DFT results

1. Sr2HfTiO6 (P4/mmm, no. 123), under 5 GPa: r2SCAN meta-GGA median energy of the optical transitions 8.051 eV
2. NaZrPO5 (C2/c, no. 15), +3.6% (001) biaxial strain, out-of-plane dimension fixed: DFT (PBEsol) median energy of the optical transitions 8.928 eV, energy relative to the unstrained cell 19.14 meV/atom, mean in-plane stress, positive in tension 6.710 GPa
3. chalcopyrite CuBSe2 (I-42d, no. 122), -4.5% (001) biaxial strain, out-of-plane dimension fixed: SOGGA11 median energy of the optical transitions 4.602 eV, energy relative to the unstrained cell 56.66 meV/atom, mean in-plane stress, positive in tension -13.04 GPa
4. ScGa2AlN4 (Pmm2): r2SCAN meta-GGA median energy of the optical transitions 7.087 eV
5. beta-WSi2, +2% uniaxial deformation along [0001], cell otherwise fixed: SCAN median energy of the optical transitions 3.531 eV, energy relative to the unstrained cell 6.951 meV/atom, uniaxial stress, positive in tension 8.089 GPa
6. CsMg3ZnPAs2 (Pmm2, no. 25): G0W0+BSE median energy of the optical transitions 4.391 eV
7. ordered Sn1.5Si1.5N4 (Pm, no. 6): TASK median energy of the optical transitions 9.612 eV
8. MgCd2Zn2O5 (C2221): r2SCAN meta-GGA median energy of the optical transitions 6.609 eV, energy relative to the I-4m2 order -4.844 meV/atom
9. Sr3PSb (Pmmn, no. 59): TASK median energy of the optical transitions 4.792 eV
10. Ba2MgSeO6 (Fm-3m, no. 225), +2.4% (001) biaxial strain, out-of-plane dimension fixed: DFT (PBEsol) median energy of the optical transitions 8.543 eV, energy relative to the unstrained cell 11.28 meV/atom, mean in-plane stress, positive in tension 6.042 GPa
11. Sr3MoO6 (C2/m), at 10 GPa: r2SCAN meta-GGA median energy of the optical transitions 8.124 eV
12. TlTaF8 (Amm2, no. 38): r2SCAN meta-GGA median energy of the optical transitions 10.15 eV
13. Na4Y2ScInS8 (C2/m, no. 12), +1% equibiaxial strain in (100): DFT (PBEsol) median energy of the optical transitions 5.410 eV, energy relative to the unstrained cell 1.248 meV/atom, mean in-plane stress, positive in tension 1.056 GPa
14. Ag4TeSeS6 (P1, no. 1): GAM median energy of the optical transitions 4.877 eV
15. MgSe (I-43m): DFT (PBEsol) median energy of the optical transitions 6.111 eV
16. post-perovskite MgGeO3, +2% (100) biaxial strain, out-of-plane dimension fixed: DFT (PBEsol) median energy of the optical transitions 9.719 eV, energy relative to the unstrained cell 9.606 meV/atom, mean in-plane stress, positive in tension 8.297 GPa
17. ordered W0.75Mo0.25O3 (I4mm, no. 107), uniaxial strain ε = +1.2% along [100]: r2SCAN meta-GGA median energy of the optical transitions 4.692 eV, energy relative to the unstrained cell 2.919 meV/atom, uniaxial stress, positive in tension 5.789 GPa
18. Pb3ZnS4 (P-43m, no. 215), same cell size and shape as Pb3ZnSe4: HSE06+BSE median energy of the optical transitions 3.952 eV
19. NaGaAsH (P63mc, no. 186), same cell size and shape as NaGaPH: HSE06+BSE median energy of the optical transitions 4.195 eV
20. rhombohedral AgBiSe2 (R-3m): WC median energy of the optical transitions 2.208 eV
21. AuAlSnSe4 (C2, no. 5), C2 configuration: DFT (PBEsol) median energy of the optical transitions 2.946 eV, energy relative to the I-4 order 25.12 meV/atom
22. orthorhombic CaZrO3 (Pnma, no. 62), uniaxial strain ε = +1.6% along [010]: MS0 median energy of the optical transitions 8.693 eV, energy relative to the unstrained cell 2.334 meV/atom, uniaxial stress, positive in tension 3.816 GPa
23. Pb2HgO2Cl2 (C2/m): HSE06+BSE median energy of the optical transitions 5.671 eV
24. YO2 (C2/m, no. 12): r2SCAN meta-GGA median energy of the optical transitions 9.854 eV
25. RbMgBiCl6 (P312, no. 149), under 4.5 GPa: DFT (PBEsol) median energy of the optical transitions 8.137 eV
26. BaSc2Te4O12 (P-1): mBEEF median energy of the optical transitions 7.752 eV
27. CuGaO2 (Pna21, no. 33): mBEEF median energy of the optical transitions 4.751 eV
28. C5N4 (R3c, no. 161), +2% equibiaxial strain in (11-20): HSE06+BSE median energy of the optical transitions 10.55 eV
29. stannite Cu2ZnSiS4 (I-42m): DFT-LDA median energy of the optical transitions 5.205 eV
30. 2H-YCuO2: TASK median energy of the optical transitions 8.250 eV
31. YAlO2S (P4mm, no. 99), -1.2% equibiaxial strain in (001): TASK median energy of the optical transitions 9.785 eV
32. SiI4 (I-43m, no. 217): rev-vdW-DF2 median energy of the optical transitions 5.904 eV